## Al2O3 (amorphous, 7.2 surface F per nm²), surface Al atom (bonded to 4 O and F, and to F of the adsorbate; 3.2 Å below the adsorbate-free surface's top heavy atom) beside reacted F2 (split into 2 × F (on Al)), coverage 0.90 per nm²
HSE06 ΔSCF on r2SCAN+rVV10 geometries results
remark: its lab check passed, but had no case like this; one small patch, and a learned potential made the glass; the surface is metastable, as it has a lower form; other products may be lower
core-level Al 2p3/2 binding-energy shift (relative to the substrate's own line): -0.24 eV

## amorphous HfO2 with 6.7 OH per nm², Al atom (in AlCl2; bonded to 2 Cl, and to 2 O of the surface) of the adsorbed product of the step O-H* + AlCl3 → O-AlCl2* + HCl, coverage 0.84 per nm²
PBEsol ΔSCF on r2SCAN+rVV10 geometries results
remark: not checked against measurements; one small patch, and a learned potential made the glass; the product may have lower forms
core-level Al 2p3/2 binding-energy shift (relative to Al bonded to 3 Cl in gaseous AlCl3): -3.84 eV

## bare α-quartz SiO2(0001), closed by siloxane bridges, Al atom (bonded to O and 2 C, and to O of the surface) of intact adsorbed AlMe2(OiPr), coverage 0.70 per nm²
PBEsol ΔSCF on r2SCAN+rVV10 geometries results
remark: not checked against measurements
core-level Al 2p3/2 binding-energy shift (relative to Al bonded to O and 2 C in gaseous AlMe2(OiPr)): -0.14 eV